With RPBE//rev-vdW-DF2, we obtain for the reaction Mo(N(CH3)2)4* → Mo(N(CH3)2)3* + N(CH3)2* on Mo(321) precovered with 5.4 CH3 per nm² (1.67 nm² cell) (remark: the layer rearranges into a higher form than its reference, and a lower one may exist; the search may have missed a lower arrangement of the layer) an energy of the transition state relative to the gas-phase reactant of 2.29 eV.

With rev-vdW-DF2, we obtain for SiH2I2* → SiHI2* + H* on NiSi(111) (Ni/Si-terminated) with 1.3 nm⁻² of preadsorbed N,N'-diisopropylacetamidinate (1.54 nm² cell, iPr-amd: N,N'-diisopropylacetamidinate) (remark: this method missed its lab check on clean surfaces' barriers; any barrier to entering the layer is left out) an energy of the transition state relative to the gas-phase reactant of -0.51 eV.

Calculations on the reaction Ru(cymene)(tmm)* → Ru(cymene)* + tmm* on Ru(0001) precovered with 1.9 tmm per nm² (1.59 nm² cell, cymene: p-cymene, tmm: trimethylenemethane) with RPBE//rev-vdW-DF2 (remark: only an estimate, as no saddle converged) yield an energy of the transition state relative to the gas-phase reactant of 3.89 eV.

Calculations on the elementary step NH3* → NH2* + H* on Ir(211) precovered with 1.6 cyclopentadienyl groups per nm² (1.82 nm² cell) with r²SCAN+rVV10//rev-vdW-DF2 (remark: the same calculation in rev-vdW-DF2 missed its lab check on clean surfaces' barriers; any barrier to entering the layer is left out) yield an energy of the transition state relative to the gas-phase reactant of -0.29 eV.